Calculated properties

Within DFT (r2SCAN), a carbon substitutional on oxygen in baddeleyite (zirconium oxide) (on the O site with 3 Zr neighbours at a mean 2.09 Å, net spin 0 μB at charge +4 and 1 μB at charge +3) (remark: it has rearranged away from the named sites; the host also self-traps holes; such barriers missed their lab check, and real ones can be far lower) is found to have a hole capture barrier E$_{b}$ (classical, CCD, initial charge state q = +3) of 0.09 eV and an E$_{b}$ (Marcus), hole capture, q = +3 of 0.09 eV.

Within r2SCAN on r2SCAN+rVV10 geometries, an I atom (bonded to Si, and to Mg of the surface; one of 2 alike) of intact adsorbed SiH2I2 on bare MgO(100) surface (coverage 0.71 per nm²) is found to have a Bader atomic charge q(I) in the electronic ground state of -0.63 e, a Bader charge of I with the core hole (hole charge included) of 0.07 e and a screening electrons gained by the adsorbate with the core hole (Bader count, which overstates charge transfer) of 0.14.

Within DFT (r2SCAN), Be on Zr's site in HfZrO4 (space group P-1) (an ordered alloy) (remark: this charge state isn't settled) is found to have a Bader charge of the Be atom in charge state +2 of 1.76 e, a Bader charge of the Be atom in charge state +1 of 1.76 e and a Bader charge of the Be atom in charge state -2 of 1.76 e.

The phosphorus-titanium pair (P$_\text{Si}$–Ti$_\text{Hf}$) in hafnon (hafnium(IV) silicate) (charge -1, spin 1, about Cs symmetry, nucleus: Ti with 7 O at 2.13 to 2.46 Å, part of the defect and with the most spin) was studied in DD-PBE0 on HSE06 geometries (remark: transition-metal guests' couplings missed their lab check; the orbital term is left out, and may be large), where its A$_{dip}$(⁴⁷Ti) (A∥ = A$_{iso}$ + 2A_dip) equals -5.66 MHz.

Within hybrid DFT (HSE06), Cl on C's site next to vanadium (V, which isn't a vacancy) on Si's site in 4H-SiC (space group P63mc) (on the hexagonal site of C and the hexagonal site of Si, net spin 2 μB at charge 0 and 3 μB at charge -1, in a metastable form at charge 0) (remark: the spin is unsure; depends on the cell's size) is found to have a (-1/0) charge transition level above the VBM of 2.79 eV and a (-1/0) charge transition level below the CBM of 0.36 eV.

Within LAK on r2SCAN geometries, Zr_Ti-doped TiO$_{2}$ anatase (I41/amd) at 6.25% Ti-site occupancy (1.8×10^21 cm^-3) (periodic array of neutral dopants, at the undoped r2SCAN lattice, no spin-orbit coupling) (remark: not checked against measurements) is found to have a number of free charge carriers in the host bands per impurity atom of 0.00.

Within HSE06 on r2SCAN geometries, an O atom (bonded to 3 Ga at 1.85 to 2.03 Å) in a-Ga$_{2}$O$_{3}$ (defect-free, quenched sample 6) (remark: such values missed their lab check; a learned potential made the glass) is found to have a ¹⁷O quadrupole coupling C_Q (eQV_zz/h) of 3.97 MHz.

The reaction Si3H8(g) → Si2H5* + SiH3* (dissociative adsorption; Si2H5 goes to the Si adatom and SiH3 to the Si rest atom) at an adatom and the nearest rest atom (bare Si and bare Si) on clean Si(111)-2×2 with adatoms (1.54 nm² cell) was studied in RPBE//r2SCAN+rVV10 (remark: not checked against measurements), where its binding energy of the reactant to the surface (negative if bound) equals 0.23 eV and its E(product) − E(separated reactants) equals -1.42 eV.

O on N's site next to interstitial H in wurtzite GaN (space group P63mc) (net spin 1 μB at charge +1 and 0 μB at charge 0, in a metastable form at charge +1) was studied in DD-r2SCAN (remark: one charge is never the lowest (negative U); the pair isn't bound at some charges), where its (0/+1) charge transition level above the VBM equals 1.35 eV and its (0/+1) charge transition level below the CBM equals 2.34 eV.

Within PBEsol on r2SCAN+rVV10 geometries, a free-standing (001) slab of polar orthorhombic (Pca21) Hf$_{0.5}$Zr$_{0.5}$O$_{2}$ with 6 cation layers (polar axis c, Hf and Zr in alternate planes, 1×2 cell, with 2 × (OH⁻ added on the positive face and H⁺ added on the negative face), doped with 1 Be for Hf and 1 O vacancy per 53 Å² cell, dopants in the outermost cation layer at the polarization's positive face) (remark: not checked against measurements; includes a lasting rearrangement of the host; sensitive to the arrangement of H) is found to have a change in E$_{vac}$(positive polar face) − E$_{vac}$(negative polar face) due to doping of 0.15 eV.

The reaction 1/2 N2(g) → N(surface) on initially bare NiSi(010), in the setting Pnma, whose b is the shortest axis, after adsorbing 3.5 N per nm² (1.13 nm² cell) was studied in RPBE//r2SCAN+rVV10 (remark: not checked against measurements; a rebuilt layer, which a real surface needn't reach; the starting surface has a lower form), where its average ΔE of reaction over the coverage range from zero to the present coverage equals -0.45 eV and its coverage-averaged reaction energy, 0.9 nm⁻² → this coverage equals -0.43 eV.

Within DD-PBE0 on HSE06 geometries, the silicon-tin pair (Si$_\text{Hf}$–Sn$_\text{Hf}$) in baddeleyite-type hafnium dioxide (charge +1, spin 1/2, about C1 symmetry, nucleus: Hf with 7 O at 2.02 to 2.31 Å, 2.14 Å from the atom with the most spin) (remark: the isotropic part lacks core polarization) is found to have a Hf-177 isotropic HFCC of -13.7 MHz and a ¹⁷⁷Hf anisotropic hyperfine parameter b (A∥ = a + 2b) of -0.32 MHz.

Within ωB97M-V/SMD//B3LYP-D4, the HF$_{2}$⁻-induced splitting of the Sn–O bond in a water-solvated tin silicate cluster (SnF$_{3}$-OSi(OH)$_{3}$) (3 further explicit waters, etchant at 1 mol/L, a path on which the metal first binds the new group) (remark: this method missed its lab check; the metal has fewer neighbors than in many solids, so may react far more easily than its film; the metal may hold too few waters; ωB97M-V's barriers on metals are below measured ones; forms with a further bridge, which can be much lower, were left out) is found to have a ΔG‡(25 °C, largest rise from reactants or any earlier minimum) of 52.1 kJ mol⁻¹ and a base-10 logarithm of the per-bond Eyring rate in s⁻¹ at 25 °C and an etchant concentration of 1 mol L⁻¹ of 3.7.

Dissolved Sn in RhAl (space group Pm-3m) (rich limits set by the pure elements or spontaneous vacancies, ignoring other compounds) was studied in optB86b-vdW on r2SCAN geometries (remark: the same calculation in r2SCAN missed its lab check; may not be converged with the cell's size; this route is in doubt), where its equilibrium activation energy for diffusion by the Rh vacancy mechanism, relative to its most stable site (Rh-rich limit) equals 9.05 eV and its Al-rich equilibrium activation enthalpy of diffusion via V_Rh, with its most stable site as the zero of energy equals 3.85 eV.

Within ωB97M-V/SMD//B3LYP-D4, the fourth transition state in the aqueous cleavage of the Si-N bond of SiF3-NHSi(OH)3 (a cluster model of silicon nitride) by F⁻ (3 further explicit waters, etchant at 1 mol/L, associative path; at this point: Si-N breaks) is found to have a WBI(Si–N_leaving) of 0.06, an IAO atomic charge at the Si centre of 2.03 e and an IAO charge on the leaving N of -1.05 e.

Within PBEsol ΔSCF on r2SCAN+rVV10 geometries, a surface Al atom (bonded to 3 N, and to N of the adsorbate; 0.1 Å above the adsorbate-free surface's top heavy atom; one of 2 alike) beside intact adsorbed Hf(NMe2)4 on bare AlN(10$\bar{1}$0) surface (coverage 0.59 per nm²) (remark: its lab check passed, but had no case like this; partly dissociated, with a bond stretched by over 18%) is found to have an Al 2p3/2 core-level shift with respect to the substrate line of -0.13 eV.

Within G0W0@ωB97X-D3(BJ)//ωB97X-D3(BJ), gaseous InCl2(OH2) (name: aquadichloroindium) (remark: not checked against measurements) is found to have a negative of the energy of occupied level 13 relative to vacuum, counted from the highest, degenerate levels grouped of 24.2 eV, a negative of the energy of occupied level 14 relative to vacuum, counted from the highest, degenerate levels grouped of 25.4 eV, a negative of the energy of occupied level 15 relative to vacuum, counted from the highest, degenerate levels grouped of 25.4 eV, a negative of the energy of occupied level 16 relative to vacuum, counted from the highest, degenerate levels grouped of 25.4 eV and a negative of the energy of occupied level 17 relative to vacuum, counted from the highest, degenerate levels grouped of 34.1 eV.

an In vacancy near the In-terminated InP(001)/Al$_{2}$O$_{3}$ interface (0.2 Å into the InP from interface 1, the upper cation-terminated (001) face of InP against Al2O3, at a site bonded to 3 O + 2 P, Fermi level at the VBM of InP, against tetragonal In) was studied in hybrid DFT (HSE06) (remark: one site in one model; includes a wider rearrangement of the stack; not converged with the cell's size; a hybrid's energy for a metal is a doubtful reference; not checked against measurements), where its E$_{form}$(q = -1) equals 5.72 eV.

the surface reaction AlH(CH$_{3}$)$_{2}$(ads) → Al(CH$_{3}$)$_{2}$(ads) + H(ads) on Al/Sc-terminated Al$_{3}$Sc(111) initially covered with CH$_{3}$ at 8.6 per nm² (1.16 nm² cell) was studied in rev-vdW-DF2 (remark: this method missed its lab check on clean surfaces' barriers), where its energy barrier for the surface reaction from the adsorbed initial state equals 0.96 eV, its E$_{a}$,rev (from separately adsorbed products) equals 0.93 eV and its E$_{a}$,app (from the gas-phase reactant) equals 0.38 eV.

Within LAK on r2SCAN geometries, GaN:Hf (P6₃mc) with [Hf] = 6.1×10²⁰ cm⁻³ (1.39% of Ga sites) (periodic array of neutral dopants, at the undoped r2SCAN lattice, no spin-orbit coupling) (remark: not checked against measurements) is found to have a shift caused by doping in the lowest of the levels split from the top of the valence band of -0.373 eV, a spectral weight of the lowest sublevel of the split valence band edge of 8 %, a doping-induced shift of the second-lowest VBM-derived level of -0.015 eV and a SW of the 2nd-lowest VBM sublevel of 89 %.

H_i in the interfacial region of Si$_{3}$N$_{4}$ on Si(111) (2.4 Å into the Si from interface 2, bonded to 1 Si at charge +1, bonded to 1 Si at charge -1) was studied in DFT (r2SCAN) (remark: one site in one model; the same calculation in HSE06 missed its lab check), where its effective electron correlation energy, U_eff, of the defect in charge state 0 equals -0.49 eV.

Within DFT (r2SCAN), scandium-vacancy-assisted migration of scandium-site iron in cubic scandium(III) oxide (path: the lowest for long-range travel, charge -3) (remark: a rival form or path lies close; the supercell may bias an open shell's anisotropy; not checked against measurements) is found to have a migration energy E$_{m}$ at ΔV/V$_{0}$ = -1.5% (hydrostatic) of 2.327 eV, a migration energy E$_{m}$ at ΔV/V$_{0}$ = +1.5% (hydrostatic) of 2.382 eV, an activation energy for migration in the most favorable orientation, (001) biaxial strain of -2% of 2.092 eV, an activation energy for migration in the most favorable orientation, (001) biaxial strain of +2% of 2.235 eV, a migration energy at -1% strain under uniaxial stress along [110], most favorable orientation of 2.304 eV and a migration energy at +1% strain under uniaxial stress along [110], most favorable orientation of 2.337 eV.

Within transition-state theory on rev-vdW-DF2 with r2SCAN+rVV10's prefactor, a single Ru adatom on monolayer WSe2 under 1.5% of biaxial tension (remark: the same calculation in r2SCAN+rVV10 missed its lab check on barriers) is found to have a hopping rate per path in the easiest direction at 25 °C of 9e-06 s⁻¹, a hopping rate per path in the easiest direction at 100 °C of 0.042 s⁻¹, a hopping rate per path in the easiest direction at 250 °C of 650 s⁻¹ and a hopping rate per path in the easiest direction at 400 °C of 140000 s⁻¹.

the reaction AlH2(iPr-amd)* → AlH(iPr-amd)* + H* on Al/Cu-terminated θ-CuAl2(101) (iPr-amd: N,N'-diisopropylacetamidinate) was studied in harmonic transition-state theory on RPBE//rev-vdW-DF2 (remark: the reactant is unbound in this method, so this means little), where its log10 of the forward rate constant in s⁻¹ at 200 °C equals 11.0, its log10 of the forward rate constant in s⁻¹ at 300 °C equals 11.4 and its log10 of the forward rate constant in s⁻¹ at 400 °C equals 11.8.